According to r2SCAN+U, Cu2FeAsO6 in P1 has a band gap pressure coefficient of -7.8 meV/GPa, a computed bandgap volume deformation potential αV of 1.34 eV, a computed hydrostatic deformation potential of the lowest direct gap (dE/d ln V) of 1.05 eV, a volume scaling exponent of the magnetic moment of 0.05 and a bulk modulus under hydrostatic loading of 171 GPa. At the r2SCAN+U level, FeBa2O3F in No. 129 shows a band gap pressure coefficient of -2.1 meV/GPa, a computed bandgap volume deformation potential αV of 0.19 eV, a computed hydrostatic deformation potential of the lowest direct gap (dE/d ln V) of 0.06 eV, a volume scaling exponent of the magnetic moment of 0.09 and a bulk modulus under hydrostatic loading of 92.7 GPa. According to r2SCAN+U, elpasolite-type N2H8NaFeF6 has a band gap pressure coefficient of -11.2 meV/GPa, a computed bandgap volume deformation potential αV of 0.49 eV, a computed hydrostatic deformation potential of the lowest direct gap (dE/d ln V) of 0.49 eV, a volume scaling exponent of the magnetic moment of 0.00 and a bulk modulus under hydrostatic loading of 43.6 GPa. At the DFT-r2SCAN level, PtMgY2O6 in No. 14 shows a band gap pressure coefficient of 16.6 meV/GPa, a computed bandgap volume deformation potential αV of -2.96 eV, a computed hydrostatic deformation potential of the lowest direct gap (dE/d ln V) of -2.96 eV and a bulk modulus under hydrostatic loading of 178 GPa. According to r2SCAN+U, NASICON-type Li3Fe2P3O12 has a band gap pressure coefficient of 14.4 meV/GPa, a computed bandgap volume deformation potential αV of -1.44 eV, a computed hydrostatic deformation potential of the lowest direct gap (dE/d ln V) of -1.86 eV, a volume scaling exponent of the magnetic moment of 0.01 and a bulk modulus under hydrostatic loading of 99.4 GPa. According to DFT-r2SCAN, GaMnSr2S5 in No. 1 has a band gap pressure coefficient of -27.0 meV/GPa, a computed bandgap volume deformation potential αV of 1.27 eV, a computed hydrostatic deformation potential of the lowest direct gap (dE/d ln V) of 0.88 eV, a volume scaling exponent of the magnetic moment of 0.19 and a bulk modulus under hydrostatic loading of 47.1 GPa. At the r2SCAN+rVV10 level, GaSe2 in No. 2 shows a band gap pressure coefficient of -35.5 meV/GPa, a computed bandgap volume deformation potential αV of 0.86 eV and a bulk modulus under hydrostatic loading of 24.3 GPa. At the r2SCAN+rVV10 level, PtMn2Se6 in No. 12 shows a band gap pressure coefficient of -179 meV/GPa, a computed bandgap volume deformation potential αV of 5.24 eV, a computed hydrostatic deformation potential of the lowest direct gap (dE/d ln V) of 4.64 eV, a volume scaling exponent of the magnetic moment of 0.33 and a bulk modulus under hydrostatic loading of 29.2 GPa. According to r2SCAN+rVV10, antifluorite K2Te has a band gap pressure coefficient of 154 meV/GPa, a computed bandgap volume deformation potential αV of -2.34 eV, a computed hydrostatic deformation potential of the lowest direct gap (dE/d ln V) of -2.74 eV and a bulk modulus under hydrostatic loading of 15.1 GPa. At the DFT-r2SCAN level, BaGeSi3O9 in No. 188 shows a band gap pressure coefficient of 52.1 meV/GPa, a computed bandgap volume deformation potential αV of -7.05 eV, a computed hydrostatic deformation potential of the lowest direct gap (dE/d ln V) of -7.48 eV and a bulk modulus under hydrostatic loading of 135 GPa. According to r2SCAN+rVV10, InAsS3 in No. 62 has a band gap pressure coefficient of 57.0 meV/GPa, a computed bandgap volume deformation potential αV of -1.25 eV, a computed hydrostatic deformation potential of the lowest direct gap (dE/d ln V) of -2.15 eV and a bulk modulus under hydrostatic loading of 21.9 GPa. At the DFT-r2SCAN level, ZrHf2GeO8 in No. 121 shows a band gap pressure coefficient of 16.5 meV/GPa, a computed bandgap volume deformation potential αV of -3.67 eV, a computed hydrostatic deformation potential of the lowest direct gap (dE/d ln V) of -3.18 eV and a bulk modulus under hydrostatic loading of 222 GPa.